Simulation summary

formula & symmetry & case & theory & remark & result \\
\hline
Ga$_3$PAsSb (11$\bar{2}$0) & No. 156 & 8.1 Å film & r2SCAN+D3(BJ) & doubtful: it includes the strain energy of another functional's geometry & surface energy σ 0.7 J m⁻² \\
9R Li & No. 166 & - & PBEsol & - & density of states within about 0.4 eV of the Fermi energy 0.472 states/eV per atom \\
BiPd (11$\bar{2}$0) & No. 194 & 8.5 Å film & PBEsol & - & WF 4.4 eV \\
trigonal Te (0001) & - & 4.0 Å film & PET-OMat-S (machine-learned potential) & - & surface energy σ 0.3 J m⁻² \\